PBEsol gives LaSH (No. 187) a directionally averaged hole effective mass (harmonic mean) of 0.405 m_0, a Hill shear modulus of 54.60 GPa, an E_VRH of 135.3 GPa, an elastic stiffness constant C11 of 171.7 GPa and an elastic stiffness constant C12 of 61.51 GPa.

LDA gives Cd4SSe2Te (No. 121) a directionally averaged hole effective mass (harmonic mean) of 0.153 m_0.

HSE06+D3 predicts that PF3 (No. 40) (remark: doubtful) has a directionally averaged hole effective mass (harmonic mean) of 4.899 m_0.

SCAN+rVV10 gives Ga2TeSe4 (I4/m) (+2% uniaxial strain along [001], other dimensions held) a directionally averaged hole effective mass (harmonic mean) of 1.055 m_0, an E(ε) − E(0) of 2.869 meV/atom and a longitudinal stress in uniaxial tension (+) or compression (−) of 1.739 GPa.

HLE16 predicts that AgLi3I4 (No. 7) has a directionally averaged hole effective mass (harmonic mean) of 1.470 m_0.

SCAN+rVV10 predicts that Zr2N2O (I4/mmm) (+1% biaxial strain in the (100) plane) (remark: doubtful) has a directionally averaged hole effective mass (harmonic mean) of 0.763 m_0.

r2SCAN predicts that RhKSe2 (No. 166) has a directionally averaged hole effective mass (harmonic mean) of 1.242 m_0.

LAK gives In7N2P5 (No. 119) a directionally averaged hole effective mass (harmonic mean) of 0.134 m_0.

r2SCAN gives SrO3 (P-421m) a directionally averaged hole effective mass (harmonic mean) of 2.000 m_0, a Hill shear modulus of 46.65 GPa, an E_VRH of 117.8 GPa, an elastic stiffness constant C11 of 142.2 GPa and an elastic stiffness constant C12 of 82.41 GPa.

GLLB-SC gives InRbI4O12 (No. 5) (+1% biaxial strain in the (001) plane) (remark: doubtful) a directionally averaged hole effective mass (harmonic mean) of 4.569 m_0.

r2SCAN+rVV10 predicts that C6H14Fe2N4O4Te2 (No. 2) has a directionally averaged hole effective mass (harmonic mean) of 1.583 m_0.

HSE06+D3(BJ) predicts that C8H18N4O6 (No. 14) (at 0.5 GPa) (remark: doubtful) has a directionally averaged hole effective mass (harmonic mean) of 4.577 m_0.

PBEsol predicts that Mg2SnF6 (No. 189) has a directionally averaged hole effective mass (harmonic mean) of 2.877 m_0.

rVV10 gives C6F4I2 (No. 14) (+2% biaxial strain in the (001) plane) a directionally averaged hole effective mass (harmonic mean) of 1.613 m_0.

WC gives RuMg2H6 (No. 225) (at 12 GPa) (remark: doubtful) a directionally averaged hole effective mass (harmonic mean) of 8.477 m_0.

TASK gives Se (No. 20) a directionally averaged hole effective mass (harmonic mean) of 0.892 m_0. As measured, Se (trigonal, P3121) has a hole mass of 1.4 m_e (density-of-states).

r2SCAN predicts that In5AlP6 (Pm) (+0.75% biaxial strain in the (010) plane) has a directionally averaged hole effective mass (harmonic mean) of 0.212 m_0, an E(ε) − E(0) of 1.218 meV/atom and an average in-plane stress (tensile positive) of 1.060 GPa.

r2SCAN+rVV10 gives Hf2S2SeTe (No. 8) (Cm order with 50% unlike pairs) (remark: doubtful: the gap is so narrow that the bands may be inverted) a directionally averaged hole effective mass (harmonic mean) of 0.331 m_0.

r2SCAN gives AlGaN2 (P3m1) (+1.2% uniaxial strain along [11-20]) a directionally averaged hole effective mass (harmonic mean) of 0.658 m_0, an E(ε) − E(0) of 1.459 meV/atom and a longitudinal stress in uniaxial tension (+) or compression (−) of 3.679 GPa.

optB88-vdW gives C11H20N2O3 (No. 1) (at 2 GPa) (remark: doubtful) a directionally averaged hole effective mass (harmonic mean) of 4.493 m_0.

HSE06+D3(BJ) gives C28H12F4N4O2S2 (No. 2) (at 1 GPa) (remark: doubtful) a directionally averaged hole effective mass (harmonic mean) of 1.215 m_0.

r2SCAN predicts that Sr3As2O8 (No. 166) has a directionally averaged hole effective mass (harmonic mean) of 2.219 m_0.

rVV10 predicts that C4H4FN3O (No. 14) has a directionally averaged hole effective mass (harmonic mean) of 2.865 m_0.

r2SCAN gives RbGeCl3 (No. 31) a directionally averaged hole effective mass (harmonic mean) of 1.672 m_0 and a relative energy vs. the R-3 polymorph of 37.09 meV/atom.